Simulation summary

At the RPBE//rev-vdW-DF2 level, the reaction Cu(CH3C(O)CHC(CH2)O)(P(CH3)3)* → Cu(P(CH3)3)* + CH3C(O)CHC(CH2)O* on Al/Cu-terminated η2-CuAl(001) (axes b < c < a) (remark: this method puts whole depositions too far uphill; a bond is so stretched that an adsorbate may be little more than its pieces) shows a ΔrE for separately adsorbed species of -0.69 eV.
At the PBE0-D3(BJ)/SMD//B3LYP-D4 level, water attack on cluster-modeled SiO2 (Si(OSiH3)2(OH)-OH) with Si-O bond rupture in aqueous solution (competing associative path, not the lowest found, 3 extra explicit waters, pure water) (remark: this method missed its lab check) shows a Gibbs energy of activation at 25 °C taken as the largest increase from the reactants or any preceding minimum of 85.6 kJ/mol.
At the PBEsol on HSE06 geometries level, Sb on N's site in wurtzite AlN (P63mc) (charge +2, spin 1, about Cs symmetry, nucleus: Al with 4 N at 1.84 to 1.95 Å and 1 Al at 2.58 Å, 4.68 Å from the atom with the most spin, mean of 2 alike) (remark: the isotropic part lacks core polarization) shows an a_iso(²⁷Al) of 6.83 MHz and a b(²⁷Al) = (A∥ − A_iso)/2 of 1.36 MHz.
At the r²SCAN+rVV10 level, a freestanding ZrO2 membrane with (100) faces and 6 cation layers, derived from the polar oIII polymorph (Pca2_1) (polar axis c, 1×2 cell, bare, doped with 1 N for O and 1 F for O per 51 Å² cell, dopants in the second cation layer) (remark: not checked against measurements; the doped film is only metastable) shows an E_sol(N), HF and NH3 consumed, H2O released of 1.799 eV per N and a vacuum-level offset of the doped film minus that of the undoped film (dopant-side face relative to the opposite face) of -0.33 eV.
At the RPBE-D3(0) on r²SCAN+rVV10 geometries level, one Br guest atom on free-standing monolayer 1H-WSe2 with a top-and-bottom pair of V_Se (closest possible) (remark: r2SCAN+rVV10 missed the one such barrier measured; bonds of the sheet break open; new bonds form within the sheet; an electronic state is unsure; the atom probably desorbs more easily than it passes; partly strain, at r2SCAN+rVV10's lattice constant) shows a sheet-crossing barrier Eb referenced to the landing site of 3.31 eV.
At the PBEsol ΔSCF on r²SCAN geometries level, Mg on Cu's site next to Na on Cu's site in Cu2O (Pn-3m) (charge +1, atom: Cu with 2 O at 1.98 to 1.99 Å, 1 Cu at 2.37 Å and 1 Na at 2.57 Å, 2.6 Å from the defect) (remark: such values missed their lab check, which had only other elements) shows a Cu 2p core-level binding energy shift from the defect-free crystal of 0.27 eV.
At the r²SCAN+rVV10//rev-vdW-DF2 level, the reaction HCOOH* → COOH* + H* on Ru(0001) precovered with 1.9 (MeCp) per nm² (1.59 nm² cell) (remark: the same calculation in rev-vdW-DF2 missed its lab check on clean surfaces' barriers; any barrier to entering the layer is left out) shows an apparent activation energy relative to the gas-phase reactant of -0.92 eV.
At the RPBE//rev-vdW-DF2 level, Ti(CH3)Cl3 adsorbed on Al-terminated γ-TiAl(110) precovered with 3.7 CH3CH(CH2)CH3 per nm² (1.37 nm² cell) (remark: the same calculation in rev-vdW-DF2 missed its lab check on clean surfaces; the layer rearranges into a higher form than its reference, and a lower one may exist; may include a further rebuilding of the surface) shows an Ead (negative = bound) of 2.03 eV and a coverage-induced change in adsorption energy from the clean surface (positive if weaker) of 3.16 eV.
At the r²SCAN with HSE06 band edges level, Rh incorporated on the Ga sublattice (Rh_Ga) in GaAl3P4 (P-43m) (ordered phase of the alloy) (remark: a charge may not be stable) shows a maximum stable charge state of 2 e.
According to r²SCAN+rVV10, a normal Si-O bond close to the Si(001)/HfSiO4 interface (0.1 Å into the Si from interface 1, the upper (001) face of Si against HfSiO4, total charge 0, reaction: among the atoms of Si-O + H2O, a step that breaks O-H and forms Si-O and O-H) (remark: one path at one site in one model; not checked against measurements) has a formation energy of the initial state from the neutral site and gas-phase H2O of -0.55 eV and a relative energy of the final state (zero: separated neutral site and H2O gas molecule) of 0.69 eV.
At the r2SCAN level, the H interstitial at SiO2/polar Al0.25Ga0.75N interfaces (depth 2.4 Å in a-SiO2 from interface 2 (N-face Al0.25Ga0.75N (000-1) against SiO2), coordinated by 1 O at q = +1, by 1 Ga at q = -1, EF = E_VBM(Al0.25Ga0.75N), H2-molecule reference) (remark: one site in one model; not checked against measurements) shows a formation energy for a defect charge of +1 of -2.18 eV.
At the rev-vdW-DF2 level, an ordered monolayer of the phosphonic acid C11H23O3P (R-PO(OH)2 → RPO3H* + ½ H2, R = undec-10-enyl) on pristine Ta(110) (coverage 5.21 molecules nm⁻², 2 per surface cell) (remark: this kind of calculation missed its lab check) shows a height of the monolayer's topmost atom above that of the uncoated surface, excluding hydrogen atoms of 16.2 Å.
According to r2SCAN, F_i diffusion in titanium diboride (P6/mmm) (F in 2-fold B coordination at the rate-determining saddle point for three-dimensional diffusion) (remark: rough, from a coarse k-mesh) has a defect relaxation volume of 14.8 Å³.
At the r²SCAN+rVV10 level, an ordinary bond between two As atoms in the near-interface region of Al2O3 on (001)-oriented, As-terminated GaAs (1.5 Å into the GaAs from interface 2, the lower As-terminated (001) face of GaAs against Al2O3, total charge 0, reaction: As-As + H2O → As-OH + H-As) (remark: one path at one site in one model; may include a change elsewhere in the stack; more than one step, with one saddle converged; not checked against measurements) shows a forward barrier height of 2.59 eV and an Ea,rev of 1.45 eV.
According to transition-state theory on HSE06-D3(BJ)//r²SCAN+rVV10, the reaction O-AlMeCl* + O3 → O-AlCl(OOOMe)* (oxidant's insertion; following O-H* + AlMe2Cl → O-AlMeCl* + CH4; the grafted Al is bonded to one O and two OH of the surface) on hydroxyl-terminated α-Al2O3(0001), 15.3 bridging OH per nm² (surface supercell of 1.37 nm²) (remark: not checked against measurements; a barrierless path may exist; a higher saddle may lie on the way; its electronic state is in doubt; one determinant describes ozone poorly; the saddle covers only a later part of the step) has a base-10 logarithm of the rate constant (s⁻¹) at 100 °C, with the start of the path as the reference state of 8.7, a base-10 logarithm of the rate constant (s⁻¹) at 200 °C, with the start of the path as the reference state of 9.3, a base-10 logarithm of the rate constant (s⁻¹) at 300 °C, with the start of the path as the reference state of 9.6 and a base-10 logarithm of the rate constant (s⁻¹) at 400 °C, with the start of the path as the reference state of 9.9.
At the RPBE on r²SCAN geometries level, vacancy-assisted Sb migration in scandium trialuminide (Pm-3m) (on the Al sublattice, in a pair with one Al vacancy) (remark: not checked against measurements) shows a binding energy of the solute–vacancy pair (positive values mean binding) of 0.46 eV.